Relaxed structures from a DFT study of these cases:
- an O vacancy with added 2 H near the interface of amorphous HfO2 on amorphous SiO2
- an O vacancy near the interface of amorphous HfO2 on amorphous SiO2

They can include metastable forms and reference structures, such as a clean host or a free molecule. Learned potentials proposed many of the starting structures, and made any amorphous part.

A periodic cell (H2Hf40O149Si35, charge +3, net moment 1 μB), relaxed in r2SCAN:
226
Lattice="11 0 0 0 11 0 0 0 24.3671" pbc="T T T"
O 7.225 3.825 0.148
Hf 8.07 7.482 0.081
Si 8.077 2.435 0.202
Hf 3.388 10.722 0.246
O 1.408 3.254 0.494
O 1.027 8.738 0.767
O 7.056 1.359 0.945
Hf 4.411 7.568 0.865
O 9.42 2.797 1.111
O 6.279 8.119 1.139
Hf 10.883 4.427 1.156
O 9.154 8.879 1.246
O 1.743 0.357 1.351
Hf 7.294 10.163 1.365
Hf 10.876 10.483 1.495
O 8.663 6.326 1.833
O 4.147 0.894 1.887
O 3.586 9.316 1.882
O 8.994 0.212 1.96
Hf 2.5 2.174 1.997
O 0.728 5.879 2.244
O 4.23 3.403 2.546
O 3.491 6.726 2.462
Hf 5.742 1.959 2.773
O 7.4 3.079 3.016
O 0.125 9.09 3.033
O 5.931 10.773 2.973
O 0.05 1.14 3.115
Hf 9.205 1.883 3.108
Hf 1.626 7.66 3.128
Hf 9.324 8.03 3.102
O 7.602 9.007 3.121
O 1.378 3.389 3.218
O 9.819 4.153 3.205
Hf 7.928 5.039 3.267
Hf 3.827 10.469 3.503
Hf 4.055 5.16 3.669
O 6.011 5.519 3.719
O 2.648 1.068 3.9
O 8.068 0.602 4.345
Hf 0.408 4.971 4.274
O 10.893 7.054 4.33
O 2.822 8.766 4.421
O 8.332 6.642 4.491
O 2.195 5.978 4.552
O 5.379 1.763 4.716
Hf 6.845 9.864 4.704
Hf 1.101 1.874 4.9
O 9.953 2.215 5.239
O 9.115 9.109 5.234
O 3.837 3.905 5.289
O 4.833 10.139 5.252
O 6.167 8.086 5.514
O 7.656 4.351 5.562
O 4.458 6.262 5.597
O 0.354 0.043 5.703
O 1.257 3.806 5.712
Hf 6.544 6.131 5.821
Hf 9.291 0.147 5.888
O 10.171 5.254 6.005
H 7.349 1.823 6.108
Hf 9.758 7.297 6.087
Hf 4.109 8.313 6.087
Hf 4.363 2.308 6.339
Hf 2.69 5.166 6.546
H 5.019 10.83 6.547
O 2.418 1.633 6.615
Hf 9.204 3.607 6.61
O 7.949 1.654 6.864
O 8.081 6.787 7.113
O 0.377 8.039 7.08
O 2.75 9.76 7.324
Hf 0.794 10.04 7.346
O 5.014 0.44 7.351
O 3.084 7.033 7.416
O 5.77 2.881 7.714
O 9.677 10.484 7.743
O 3.362 3.739 7.92
O 5.029 8.768 7.896
O 10.959 3.03 7.976
O 1.195 5.488 7.99
O 5.831 5.788 8.056
Hf 1.81 2.244 8.499
O 8.763 4.201 8.514
Hf 6.626 1.152 8.574
O 0.875 0.472 8.785
Hf 1.597 7.374 8.757
Hf 7.812 6.072 8.99
Hf 3.93 10.256 8.983
Hf 5.036 4.083 9.3
Hf 10.816 4.622 9.266
O 9.797 6.47 9.304
Hf 4.891 7.363 9.327
O 3.457 1.28 9.38
O 8.421 1.32 9.534
O 0.368 8.975 9.487
O 3.119 8.458 9.639
O 6.013 10.499 9.625
Hf 10.016 10.859 9.748
O 6.92 7.65 9.778
O 3.801 5.774 9.917
O 5.977 2.269 10.142
O 1.362 3.498 10.247
O 6.828 4.7 10.229
O 1.07 6.274 10.49
O 9.021 9.291 10.627
Hf 8.005 3.07 10.653
Hf 10.4 7.713 10.911
O 3.936 3.62 11.025
O 9.858 3.793 10.955
Hf 7.02 9.344 11.075
O 10.64 0.963 11.182
O 5.074 8.326 11.241
O 3.785 10.551 11.235
Hf 4.129 1.637 11.414
Hf 2.562 5.075 11.502
O 8.983 6.674 11.902
Hf 0.261 2.622 11.954
O 7.397 10.994 12.038
Si 4.148 9.288 12.195
O 2.316 1.848 12.319
O 7.803 2.531 12.478
O 0.363 7.985 12.564
O 5.41 1.527 12.862
Si 6.999 1.218 13.021
O 1.063 4.36 12.962
O 3.491 5.919 12.991
O 7.283 8.235 12.968
O 2.959 8.665 13.071
Si 8.424 7.082 13.349
O 5.282 9.759 13.295
O 0.322 1.897 13.802
Si 1.851 1.415 13.872
O 2.03 10.85 13.996
Si 0.087 7.672 14.128
Si 6.169 8.691 14.146
O 9.677 4.204 14.226
O 7.74 5.899 14.189
O 9.482 7.851 14.304
Si 0.266 4.612 14.429
Si 4.333 6.057 14.37
O 5.355 7.338 14.357
Si 2.357 9.354 14.435
O 7.469 0.886 14.518
O 5.095 4.639 14.579
O 0.471 6.193 14.6
O 2.825 2.191 14.866
O 1.002 8.682 14.975
Si 8.44 4.776 15.153
O 7.052 9.392 15.287
O 3.467 9.325 15.601
O 7.25 3.823 15.725
O 3.488 6.323 15.736
Si 7.664 10.87 15.745
O 0.735 3.909 15.79
Si 5.632 3.943 15.958
O 4.963 2.493 16.251
O 9.189 10.926 16.302
Si 3.418 2.035 16.373
O 9.202 5.431 16.415
O 3.116 0.543 16.88
O 0.302 1.465 16.852
O 6.747 0.328 16.975
Si 0.905 2.978 17.107
Si 3.38 9.978 17.091
O 5.111 4.874 17.196
Si 4.239 6.256 17.19
O 2.509 2.956 17.348
O 5.355 7.414 17.396
Si 10.02 0.679 17.493
O 4.747 9.884 17.871
Si 8.975 5.74 17.985
O 2.354 9.113 17.988
O 7.678 6.629 18.137
Si 6.186 10.448 18.191
O 9.163 1.833 18.278
O 3.139 6.534 18.343
O 0.167 3.527 18.442
Si 6.5 7.601 18.532
O 7.07 9.122 18.493
O 10.246 6.539 18.56
O 10.415 10.607 18.65
O 8.715 4.372 18.8
Si 9.714 3.144 19.073
Si 2.621 7.913 19.061
O 6.078 0.397 19.464
O 1.258 7.618 19.816
Si 10.72 7.223 19.934
O 5.973 7.199 20.017
Si 9.931 10.195 20.148
O 3.673 8.397 20.212
O 9.893 8.583 20.27
O 8.472 10.795 20.488
Si 7.089 0.597 20.678
O 9.772 2.913 20.695
O 7.295 2.178 20.834
Si 4.793 7.586 21.051
O 10.578 6.144 21.155
O 10.95 10.832 21.251
Si 8.464 2.915 21.653
O 4.08 6.274 21.687
O 6.334 0.055 21.994
O 7.952 4.396 22.05
O 5.457 8.537 22.219
O 1.138 1.803 22.588
Si 0.499 0.29 22.683
O 2.743 4.07 22.697
O 5.345 4.213 22.704
Si 10.738 6.513 22.717
Si 4.008 5.128 22.836
O 1.115 7.421 22.806
Si 6.164 9.797 22.941
O 1.782 10.227 23.045
O 8.626 2.097 23.075
Si 6.814 4.683 23.171
O 9.514 7.417 23.175
Si 2.154 2.751 23.421
O 6.829 6.219 23.584
Si 1.675 8.635 23.665
O 7.559 9.416 23.701
O 10.777 5.256 23.777
O 3.295 8.601 23.866
O 10.556 0.064 23.951
O 3.26 1.785 24.119
O 3.994 5.88 24.269
O 5.35 10.349 24.263

A periodic cell (H2Hf40O149Si35, charge +3, net moment 1 μB), relaxed in r2SCAN:
226
Lattice="11 0 0 0 11 0 0 0 24.3671" pbc="T T T"
O 7.181 3.784 0.123
Hf 8.052 7.478 0.073
Si 8.079 2.423 0.166
Hf 3.367 10.73 0.23
O 1.354 3.255 0.546
O 0.922 8.74 0.68
O 7.095 1.316 0.914
Hf 4.381 7.59 0.88
O 9.414 2.81 1.077
Hf 10.854 4.503 1.141
O 6.263 8.118 1.149
O 9.136 8.893 1.242
O 1.718 0.274 1.33
Hf 7.29 10.152 1.385
Hf 10.85 10.437 1.448
O 8.672 6.317 1.825
O 4.089 0.885 1.901
O 3.547 9.304 1.897
O 9.014 0.194 2.126
Hf 2.348 2.091 2.07
O 0.722 5.9 2.26
O 4.203 3.389 2.509
O 3.471 6.725 2.479
Hf 5.703 1.989 2.672
O 0.2 1.369 2.957
O 7.423 3.055 2.977
O 0.135 9.077 3.021
O 5.94 10.755 2.966
Hf 9.288 1.966 3.061
Hf 9.337 8.005 3.095
O 7.614 8.988 3.123
O 9.839 4.174 3.169
Hf 1.643 7.647 3.189
O 1.511 3.469 3.344
Hf 7.901 5.032 3.281
Hf 3.849 10.459 3.513
Hf 4.009 5.114 3.649
O 5.978 5.478 3.695
O 2.636 1.017 3.95
Hf 0.392 4.973 4.327
O 7.914 0.755 4.429
O 10.876 7.062 4.354
O 8.325 6.642 4.482
O 2.831 8.775 4.453
O 5.424 1.792 4.641
O 2.173 6 4.586
Hf 6.858 9.756 4.739
H 7.208 1.354 4.777
Hf 1.131 1.918 4.966
O 9.968 2.23 5.16
O 3.833 3.887 5.281
O 9.036 9.15 5.263
O 4.867 10.13 5.263
O 7.637 4.337 5.516
O 6.149 8.035 5.499
O 4.446 6.239 5.603
O 0.309 0.087 5.731
O 1.257 3.826 5.785
Hf 6.52 6.081 5.848
Hf 9.252 0.199 6.032
O 10.132 5.234 6.023
Hf 9.745 7.269 6.107
Hf 4.102 8.303 6.107
Hf 4.424 2.309 6.316
O 2.464 1.643 6.611
Hf 9.107 3.509 6.632
Hf 2.711 5.159 6.569
H 5.053 10.833 6.551
O 8.175 1.638 7.03
O 8.054 6.776 7.111
O 0.389 8.021 7.068
O 5.05 0.459 7.343
O 2.774 9.764 7.322
Hf 0.81 10.021 7.338
O 3.109 7.03 7.437
O 5.833 2.901 7.666
O 9.697 10.388 7.776
O 3.406 3.726 7.914
O 5.06 8.765 7.884
O 10.958 3.008 7.966
O 1.22 5.481 8.003
O 5.843 5.774 8.043
Hf 6.741 1.178 8.481
Hf 1.829 2.239 8.497
O 8.749 4.192 8.518
O 0.874 0.475 8.749
Hf 1.62 7.371 8.775
Hf 7.827 6.071 9.003
Hf 3.99 10.271 8.978
Hf 10.816 4.599 9.234
Hf 5.067 4.077 9.287
O 9.816 6.464 9.274
Hf 4.904 7.367 9.331
O 3.459 1.274 9.375
O 0.406 8.958 9.484
O 3.152 8.475 9.633
O 6.081 10.515 9.581
O 8.461 1.289 9.657
O 6.934 7.656 9.765
Hf 10.045 10.878 9.776
O 3.818 5.778 9.913
O 6.016 2.276 10.09
O 1.378 3.496 10.228
O 6.834 4.718 10.243
O 1.089 6.274 10.494
O 9.053 9.3 10.636
Hf 7.995 3.066 10.682
O 9.871 3.765 10.939
Hf 10.414 7.707 10.896
O 3.961 3.623 11.006
Hf 7.047 9.369 11.04
O 10.783 0.908 11.207
O 5.104 8.345 11.235
O 3.835 10.563 11.222
Hf 4.154 1.646 11.401
Hf 2.581 5.075 11.494
Hf 0.285 2.623 11.942
O 8.976 6.671 11.864
O 7.388 10.977 12.079
Si 4.169 9.297 12.192
O 2.353 1.868 12.319
O 7.818 2.522 12.506
O 0.366 7.967 12.551
O 5.419 1.544 12.861
Si 7 1.215 13.045
O 1.081 4.363 12.953
O 3.509 5.92 12.983
O 7.284 8.236 12.953
O 2.956 8.677 13.038
Si 8.417 7.073 13.315
O 5.271 9.759 13.323
O 0.348 1.919 13.799
Si 1.875 1.427 13.864
O 2.038 10.86 13.98
O 7.738 5.877 14.142
Si 0.086 7.662 14.115
Si 6.181 8.689 14.14
O 9.691 4.203 14.224
O 9.48 7.826 14.28
Si 0.282 4.609 14.422
Si 4.347 6.054 14.367
O 5.372 7.333 14.364
Si 2.351 9.358 14.406
O 7.449 0.896 14.55
O 5.1 4.632 14.578
O 0.486 6.191 14.598
O 2.846 2.195 14.867
O 0.993 8.691 14.947
Si 8.443 4.78 15.13
O 7.064 9.388 15.287
O 3.453 9.317 15.579
O 7.259 3.827 15.72
O 3.494 6.318 15.731
O 0.75 3.913 15.789
Si 7.673 10.862 15.755
Si 5.641 3.937 15.956
O 4.982 2.483 16.255
O 9.209 10.923 16.283
Si 3.434 2.03 16.373
O 9.185 5.47 16.386
O 0.319 1.466 16.843
O 3.121 0.537 16.872
O 6.787 0.309 17.012
Si 0.922 2.978 17.101
Si 3.378 9.969 17.067
O 5.11 4.864 17.193
Si 4.234 6.243 17.189
O 2.526 2.953 17.347
O 5.346 7.4 17.416
Si 10.03 0.684 17.474
O 4.754 9.868 17.828
Si 8.97 5.754 17.962
O 2.356 9.108 17.973
O 9.169 1.841 18.249
O 7.665 6.619 18.158
Si 6.18 10.429 18.202
O 3.125 6.521 18.335
O 0.181 3.526 18.436
O 10.238 6.564 18.528
O 7.052 9.103 18.533
Si 6.483 7.582 18.557
O 10.412 10.618 18.642
O 8.727 4.377 18.764
Si 9.72 3.149 19.047
Si 2.614 7.907 19.045
O 6.03 0.371 19.479
O 1.248 7.623 19.797
Si 10.706 7.241 19.906
O 5.954 7.172 20.041
Si 9.912 10.212 20.134
O 3.664 8.394 20.199
O 9.887 8.601 20.259
O 8.445 10.8 20.465
Si 7.059 0.592 20.675
O 9.751 2.921 20.67
O 7.268 2.174 20.816
O 10.541 6.16 21.125
Si 4.768 7.583 21.059
O 10.912 10.868 21.245
Si 8.442 2.917 21.621
O 4.035 6.285 21.703
O 6.328 0.058 22.01
O 7.914 4.389 22.033
O 5.431 8.54 22.227
O 1.076 1.843 22.613
Si 0.459 0.323 22.677
O 2.699 4.089 22.75
O 5.302 4.223 22.703
Si 10.719 6.547 22.68
O 1.098 7.451 22.734
Si 3.969 5.141 22.856
O 8.629 2.1 23.041
Si 6.147 9.795 22.951
O 1.749 10.26 23.018
Si 6.781 4.669 23.159
O 9.492 7.437 23.162
Si 2.105 2.766 23.463
O 6.824 6.199 23.595
Si 1.636 8.661 23.616
O 7.542 9.41 23.708
O 10.778 5.298 23.75
O 10.504 0.085 23.943
O 3.25 8.62 23.869
O 3.203 1.769 24.12
O 3.978 5.903 24.283
O 5.335 10.339 24.279

A periodic cell (H2Hf40O149Si35, charge +3, net moment 1 μB), relaxed in r2SCAN:
226
Lattice="11 0 0 0 11 0 0 0 24.3671" pbc="T T T"
O 7.186 3.779 0.116
Hf 8.043 7.464 0.074
Si 8.075 2.413 0.152
Hf 3.368 10.706 0.219
O 1.361 3.231 0.543
O 0.935 8.708 0.701
O 7.084 1.31 0.895
Hf 4.385 7.558 0.882
O 9.418 2.79 1.058
Hf 10.857 4.482 1.118
O 6.264 8.107 1.159
O 9.12 8.882 1.243
O 1.722 0.249 1.334
Hf 7.28 10.14 1.385
Hf 10.846 10.426 1.459
O 8.667 6.311 1.828
O 4.079 0.866 1.891
O 3.547 9.267 1.875
O 9.002 0.191 2.107
Hf 2.35 2.068 2.071
O 0.746 5.852 2.24
O 4.191 3.361 2.514
O 3.484 6.694 2.483
Hf 5.702 1.969 2.647
O 5.934 10.768 2.942
O 0.187 1.304 2.968
Hf 9.291 1.96 3.038
O 7.425 3.04 2.958
O 0.114 9.065 3.022
O 9.843 4.154 3.147
Hf 9.311 8.004 3.091
Hf 1.634 7.625 3.157
O 7.608 9.014 3.15
Hf 7.906 5.012 3.287
O 1.492 3.416 3.354
Hf 3.815 10.425 3.493
Hf 4.019 5.083 3.672
O 5.988 5.458 3.694
O 2.639 1.006 3.964
Hf 0.408 4.936 4.309
O 10.876 7.029 4.312
O 7.915 0.752 4.421
O 2.785 8.747 4.434
O 8.32 6.643 4.476
O 5.497 1.782 4.633
O 2.177 5.958 4.578
H 7.162 1.342 4.723
Hf 6.791 9.787 4.752
Hf 1.129 1.884 4.986
O 9.959 2.215 5.146
O 4.819 10.106 5.195
O 3.852 3.844 5.309
O 9.041 9.158 5.302
O 7.667 4.342 5.504
O 6.157 8.035 5.499
O 4.457 6.229 5.587
O 0.254 0.078 5.836
O 1.262 3.793 5.789
Hf 6.524 6.081 5.839
Hf 9.214 0.217 5.969
O 10.153 5.213 6.008
Hf 9.767 7.234 6.066
Hf 4.114 8.324 6.086
Hf 4.462 2.189 6.315
O 2.438 1.607 6.628
Hf 9.122 3.51 6.645
Hf 2.724 5.13 6.558
O 8.236 1.613 7.065
O 8.076 6.802 7.105
O 0.361 8.009 7.07
O 2.744 9.77 7.339
O 3.081 7.033 7.373
Hf 0.82 9.975 7.417
O 5.034 0.54 7.491
O 5.869 2.966 7.601
O 9.465 10.207 7.84
O 3.386 3.685 7.939
O 5.071 8.746 7.864
H 8.912 9.42 7.925
O 10.925 3.058 7.961
O 1.238 5.464 8.02
O 5.85 5.797 8.031
Hf 6.697 1.203 8.44
Hf 1.799 2.261 8.477
O 8.73 4.214 8.519
O 0.612 0.55 8.683
Hf 1.675 7.352 8.782
Hf 4.072 10.323 8.923
Hf 7.827 6.085 8.992
Hf 5.056 4.094 9.241
Hf 10.807 4.623 9.247
O 9.812 6.483 9.287
Hf 4.925 7.39 9.341
O 3.275 1.226 9.436
O 0.454 8.962 9.446
O 3.194 8.482 9.614
O 6.146 10.505 9.593
O 8.471 1.35 9.697
O 6.971 7.692 9.752
Hf 9.998 0.012 9.894
O 3.794 5.802 9.87
O 5.968 2.29 10.05
O 1.347 3.505 10.245
O 6.806 4.753 10.242
O 1.094 6.288 10.506
O 9.072 9.324 10.61
Hf 7.955 3.109 10.696
Hf 10.442 7.738 10.886
O 3.953 3.64 10.977
O 9.845 3.769 10.951
Hf 7.062 9.378 11.064
O 3.906 10.57 11.207
O 10.805 0.884 11.348
O 5.135 8.327 11.252
Hf 4.117 1.659 11.395
Hf 2.594 5.088 11.482
O 9.016 6.701 11.872
Hf 0.274 2.672 11.977
O 7.445 10.999 12.087
Si 4.204 9.308 12.184
O 2.344 1.899 12.34
O 7.778 2.556 12.517
O 0.376 8.012 12.551
O 5.408 1.53 12.835
Si 6.99 1.223 13.044
O 1.099 4.383 12.96
O 3.533 5.935 12.967
O 7.315 8.245 12.971
O 2.976 8.714 13.028
Si 8.45 7.087 13.323
O 5.313 9.766 13.313
O 0.356 1.976 13.839
Si 1.873 1.456 13.885
O 2.02 10.886 13.982
O 7.765 5.884 14.136
Si 0.109 7.685 14.114
O 9.716 4.212 14.22
Si 6.205 8.696 14.15
O 9.504 7.84 14.297
Si 0.303 4.629 14.435
Si 4.364 6.063 14.357
O 5.391 7.341 14.367
Si 2.366 9.387 14.397
O 7.423 0.912 14.557
O 5.113 4.638 14.569
O 0.508 6.211 14.587
O 2.861 2.208 14.882
O 1.022 8.704 14.95
Si 8.461 4.784 15.125
O 7.08 9.402 15.3
O 3.476 9.353 15.562
O 7.273 3.836 15.712
O 3.502 6.325 15.715
O 0.772 3.948 15.808
Si 7.686 10.881 15.759
Si 5.654 3.945 15.948
O 4.999 2.489 16.258
O 9.232 10.956 16.261
Si 3.449 2.043 16.388
O 9.208 5.465 16.381
O 0.339 1.49 16.847
O 3.127 0.553 16.889
O 6.829 0.316 17.039
Si 0.942 3.001 17.113
Si 3.393 9.982 17.06
O 5.118 4.872 17.182
Si 4.231 6.245 17.179
O 2.545 2.972 17.36
O 5.333 7.407 17.422
Si 10.045 0.705 17.466
O 4.777 9.879 17.801
Si 8.976 5.763 17.951
O 2.376 9.108 17.957
O 7.66 6.618 18.119
O 9.184 1.861 18.241
Si 6.196 10.427 18.21
O 3.111 6.512 18.316
O 0.196 3.545 18.447
O 10.238 6.584 18.514
O 7.053 9.094 18.549
Si 6.483 7.574 18.555
O 10.417 10.632 18.632
O 8.737 4.393 18.766
Si 9.73 3.165 19.048
Si 2.619 7.904 19.029
O 6.023 0.361 19.491
O 1.25 7.638 19.786
Si 10.709 7.252 19.895
O 5.964 7.144 20.037
Si 9.916 10.22 20.124
O 3.679 8.377 20.178
O 9.886 8.609 20.247
O 8.451 10.813 20.451
Si 7.062 0.595 20.676
O 9.753 2.929 20.668
O 7.266 2.18 20.805
Si 4.774 7.566 21.049
O 10.541 6.165 21.107
O 10.917 10.86 21.242
Si 8.44 2.921 21.614
O 4.036 6.274 21.699
O 6.347 0.059 22.017
O 7.913 4.393 22.03
O 5.435 8.538 22.206
O 1.071 1.822 22.614
Si 0.457 0.301 22.68
O 2.698 4.066 22.738
O 5.301 4.208 22.694
Si 10.713 6.531 22.668
O 1.088 7.438 22.735
Si 3.965 5.124 22.847
Si 6.151 9.786 22.943
O 8.627 2.094 23.027
O 1.744 10.235 23.027
Si 6.776 4.664 23.155
O 9.482 7.409 23.162
Si 2.109 2.743 23.456
O 6.802 6.193 23.597
Si 1.638 8.634 23.628
O 10.78 5.272 23.725
O 7.539 9.39 23.703
O 10.502 0.059 23.945
O 3.255 8.59 23.861
O 3.207 1.742 24.102
O 3.966 5.877 24.277
O 5.334 10.324 24.269

A periodic cell (H2Hf40O149Si35, charge +2), relaxed in r2SCAN:
226
Lattice="11 0 0 0 11 0 0 0 24.3671" pbc="T T T"
O 7.088 3.697 0.141
Hf 8.071 7.397 0.08
Si 8.079 2.385 0.18
Hf 3.282 10.72 0.285
O 0.864 8.619 0.504
O 1.204 3.28 0.555
O 7.092 1.248 0.902
Hf 4.379 7.58 0.931
O 9.375 2.818 1.089
Hf 10.663 4.667 1.104
Hf 10.831 10.214 1.238
O 8.764 5.778 1.289
O 6.292 8.06 1.268
O 1.574 0.244 1.407
O 9.078 8.691 1.427
Hf 7.346 10.075 1.512
O 3.992 0.848 1.896
O 3.458 9.26 1.906
O 9.178 0.179 1.99
Hf 2.307 2.19 2.074
O 0.562 6.009 2.318
O 4.297 3.294 2.383
Hf 5.756 1.905 2.506
O 3.428 6.707 2.494
Hf 7.867 4.938 2.903
O 7.458 2.931 2.956
O 0.229 9.083 3.002
O 5.908 10.875 2.952
O 0.371 1.829 3.097
Hf 9.343 1.909 3.13
O 1.953 3.895 3.194
O 9.817 4.175 3.208
Hf 1.679 7.635 3.262
O 7.649 9.203 3.343
O 5.942 5.394 3.436
Hf 3.843 4.945 3.545
Hf 9.396 8.254 3.497
Hf 3.712 10.475 3.524
O 2.718 1.172 4.03
O 8.264 6.579 4.058
Hf 0.37 5.025 4.304
O 8.276 0.597 4.37
O 2.771 8.826 4.505
O 10.902 7.092 4.563
O 5.672 1.945 4.719
O 2.171 6.053 4.65
H 6.38 2.603 4.887
Hf 6.756 10.132 4.874
Hf 1.108 1.934 5.064
O 9.97 2.328 5.239
O 4.758 10.27 5.189
O 3.912 3.906 5.309
O 7.484 4.319 5.405
Hf 6.56 6.233 5.356
O 6.215 8.234 5.441
O 4.533 6.329 5.511
O 9.306 8.975 5.452
O 0.314 0.109 5.606
O 1.284 3.853 5.71
O 10.127 5.229 6.048
Hf 9.191 0.302 6.141
Hf 4.201 8.398 6.121
Hf 4.364 2.261 6.419
Hf 9.902 7.239 6.423
Hf 8.944 3.616 6.506
Hf 2.778 5.212 6.537
O 2.416 1.617 6.704
O 7.964 6.665 6.924
O 8.251 1.769 7.136
Hf 0.983 10.059 7.122
O 2.923 9.79 7.184
O 0.553 8.072 7.255
O 4.99 0.565 7.441
O 3.179 7.049 7.433
O 5.858 2.949 7.629
O 3.394 3.692 7.91
O 5.123 8.782 7.913
O 9.964 10.442 7.872
O 1.246 5.478 7.955
O 10.997 2.893 8.061
O 5.677 5.772 8.248
Hf 6.7 1.096 8.327
O 8.735 4.204 8.473
Hf 1.835 2.19 8.611
O 1.248 0.228 8.755
H 9.173 1.732 8.937
Hf 7.71 6.052 8.853
Hf 1.759 7.295 8.912
Hf 4.013 10.386 8.895
O 9.75 6.529 9.03
Hf 10.801 4.593 9.149
Hf 5.074 4.033 9.247
Hf 4.881 7.417 9.344
O 3.536 1.407 9.469
O 8.583 1.361 9.621
O 3.169 8.616 9.589
O 6.123 10.527 9.593
O 6.956 7.652 9.742
O 0.501 8.799 9.78
Hf 10.43 10.531 9.815
O 3.477 6.005 9.936
O 6.069 2.278 10.072
O 1.391 3.519 10.264
O 6.829 4.747 10.253
O 0.887 6.11 10.47
Hf 7.937 3.127 10.696
O 9.092 9.22 10.666
O 9.85 3.789 10.877
Hf 10.322 7.495 10.901
O 10.951 0.972 10.99
O 4.005 3.732 11.011
Hf 7.076 9.373 10.989
O 5.119 8.388 11.245
O 3.877 10.648 11.242
Hf 4.179 1.718 11.436
Hf 2.527 5.071 11.504
Hf 0.243 2.655 11.895
O 8.858 6.549 11.884
O 7.411 10.968 12.079
Si 4.178 9.358 12.177
O 2.365 1.954 12.336
O 7.881 2.506 12.511
O 0.351 7.74 12.529
O 5.469 1.591 12.882
Si 7.035 1.208 13.042
O 1.001 4.367 12.981
O 3.44 5.921 13.025
O 7.245 8.226 12.961
O 2.931 8.715 12.969
Si 8.34 7.035 13.322
O 5.237 9.784 13.365
O 0.291 1.883 13.735
Si 1.833 1.448 13.834
O 2.014 10.879 13.936
Si 0.052 7.591 14.103
Si 6.146 8.691 14.141
O 9.631 4.2 14.237
O 7.655 5.866 14.186
O 9.444 7.782 14.246
Si 2.308 9.367 14.339
Si 0.223 4.593 14.449
Si 4.3 6.057 14.386
O 5.323 7.34 14.38
O 7.445 0.884 14.559
O 5.054 4.629 14.592
O 0.441 6.163 14.711
O 2.77 2.195 14.886
O 0.94 8.7 14.852
Si 8.379 4.758 15.141
O 7.036 9.378 15.299
O 3.384 9.303 15.537
O 7.209 3.785 15.722
O 0.685 3.866 15.803
O 3.467 6.306 15.767
Si 7.672 10.842 15.753
Si 5.593 3.909 15.954
O 4.936 2.451 16.244
O 9.223 10.9 16.236
Si 3.387 2.007 16.373
O 9.116 5.443 16.397
O 0.312 1.437 16.843
O 3.08 0.514 16.871
Si 3.369 9.946 17.026
O 6.856 0.293 17.061
Si 0.896 2.95 17.116
O 5.079 4.824 17.209
Si 4.211 6.208 17.217
Si 10.015 0.656 17.446
O 2.499 2.936 17.362
O 5.322 7.363 17.455
O 4.787 9.866 17.713
Si 8.935 5.721 17.971
O 2.394 9.079 17.973
O 9.161 1.806 18.243
O 7.63 6.57 18.219
Si 6.186 10.396 18.205
O 3.113 6.481 18.375
O 0.165 3.485 18.462
O 10.214 6.549 18.48
Si 6.453 7.542 18.601
O 7.028 9.058 18.564
O 10.383 10.565 18.587
O 8.713 4.341 18.773
Si 9.698 3.109 19.058
Si 2.613 7.885 19.056
O 6.003 0.291 19.516
O 1.211 7.626 19.746
Si 10.674 7.234 19.857
O 5.919 7.134 20.081
Si 9.909 10.194 20.093
O 3.644 8.371 20.231
O 9.851 8.586 20.222
O 8.46 10.803 20.462
Si 7.047 0.543 20.7
O 9.705 2.886 20.68
O 7.226 2.133 20.828
O 10.478 6.158 21.067
Si 4.747 7.564 21.109
O 10.981 10.85 21.133
Si 8.398 2.883 21.636
O 3.994 6.28 21.755
O 6.365 0.011 22.058
O 7.86 4.346 22.067
O 5.444 8.517 22.256
O 1.095 7.495 22.538
Si 0.478 0.298 22.587
O 1.036 1.837 22.591
Si 10.716 6.58 22.608
O 5.242 4.199 22.725
O 2.642 4.087 22.796
Si 3.917 5.127 22.905
O 8.609 2.068 23.049
Si 6.132 9.77 23.024
O 1.787 10.261 22.97
O 9.489 7.464 23.134
Si 6.721 4.633 23.191
Si 1.983 2.791 23.517
Si 1.672 8.626 23.49
O 6.768 6.173 23.603
O 10.87 5.35 23.66
O 7.515 9.383 23.814
O 10.47 10.963 23.781
O 3.249 8.576 23.863
O 3.068 1.785 24.205
O 3.961 5.889 24.331
O 5.241 10.297 24.294
